Computed values

1. transfer of H from adsorbed Rh(Me-amd)(CO)2 to the surface, giving Rh(CH3NC(CH3)NCH2)(CO)2* and H*, on Rh(111) carrying 5.1 C2H5 per nm², 1.57 nm² cell, Me-amd: N,N'-dimethylacetamidinate: r2SCAN+rVV10//rev-vdW-DF2 (remark: the same calculation in rev-vdW-DF2 missed its lab check on clean surfaces' barriers; a ligand is bound by another atom than usual; the slab's lower magnetic state isn't used) reaction barrier measured from the adsorbed reactant 1.05 eV
2. RuOF4* → RuF4* + O* on Ru(0001) precovered with 7.9 CO/nm², 1.02 nm² surface supercell: RPBE//rev-vdW-DF2 reaction barrier measured from the adsorbed reactant 0.14 eV, saddle-point energy with respect to the gaseous reactant -0.94 eV, change in apparent activation energy relative to the clean surface, both measured from the gas phase 2.00 eV
3. reaction Ir(cod)(Cp)* → Ir(cod)* + (Cp)* on Ir(211), cod: 1,5-cyclooctadiene: RPBE//rev-vdW-DF2 (remark: an adsorbate's ring lies on the surface, and has nearly left its metal; the path may rise further; only an estimate, as no saddle converged) reaction barrier measured from the adsorbed reactant 1.20 eV